Simulation summary

| Formula | Symmetry | Theory | Remark | K$_{0}$ [GPa] |
|---|---|---|---|---|
| VNiSb | P63/mmc | SevenNet-0 (machine-learned potential) | - | 126 |
| monoclinic Al$_{3}$Se$_{2}$S | C2/c, No. 15 | PET-MAD-S 1.6 (machine-learned potential) | - | 66 |
| tetragonal Fe$_{4}$IrCoGe$_{2}$ | P$\bar{4}$m2, No. 115 | MACE-MPA-0 (machine-learned potential) | - | 204 |
| tetragonal Mn$_{3}$PtNi$_{4}$ | I4/mmm, No. 139 | SevenNet-0 (machine-learned potential) | doubtful: it relaxed to a cell whose proportions differ from the given one's by over 8% | 156 |
| monoclinic K$_{2}$AuLiTe$_{2}$ | C2/m, No. 12 | PET-OMat-S (machine-learned potential) | - | 12 |
| hexagonal SrIn | P6$_{3}$/mmc, No. 194 | GGA-PBEsol | - | 21 |
| monoclinic Pd$_{6}$Pt | C2/m, No. 12 | r2SCAN meta-GGA | - | 198 |
| hexagonal V$_{2}$CTe | P6$_{3}$/mmc, No. 194 | HSE06 hybrid DFT | - | 161 |